[r²SCAN] EuIrAgH₆ (F4̄3m): mean Bader charge (Eu) = 1.50 e, mean Bader charge (Ir) = 0.00 e, mean Bader charge (Ag) = 0.42 e, mean Bader charge (H) = -0.32 e
[r²SCAN] Sr2Y2Sn2S (I4/mmm): absorption of a small sphere in water (400 to 700 nm) = 18 μm²/μm³, absorption of a small sphere in water (700 to 1350 nm) = 5.4 μm²/μm³
[r²SCAN] La₂AgZn₂ (C2/m): mean Bader basin volume (La) = 26.3 Å³, mean Bader basin volume (Ag) = 25.0 Å³, mean Bader basin volume (Zn) = 23.6 Å³
[r²SCAN] EuV₂PoO₈ (I4̄m2): calculated least direct gap = 0.16 eV, calculated band gap with spin-orbit coupling = 0.00 eV
[r²SCAN] K₂AgCl₂F₂ (Cmce): distance to the next valence band of its spin = 0.00 eV
[r²SCAN] Er₂CoGa₈ (P4/mmm): unscreened plasma energy of free electrons = 5.19 eV, least unscreened plasma energy over polarisations = 3.37 eV, lowest plasmon = 14.83 eV, plasmonic quality −ε1/ε2 at 633 nm = 0.11, sunlight absorbed by an opaque piece = 35 %, daylight through a 10 nm film = 14 %
[r²SCAN+rVV10] Tl3ScPu2Te6 (C2/m): field gradient Vzz (Sc) = 0.57 ×10²¹ V/m², field gradient's asymmetry (Sc) = 0.57, quadrupole coupling size (Sc) = 3.05 MHz, highest NQR line (Sc) = 0.631 MHz
[r²SCAN+rVV10 shifted to the HSE06 gap] C₁₅H₁₂BrNO (P2₁): calculated onset above band gap = 0.00 eV, onset of direct absorption at 10 per μm = 2.63 eV, direct absorption at 589 nm = 0.00 per μm, efficiency of an ideal solar cell 0.5 μm thick by direct absorption = 9.9 %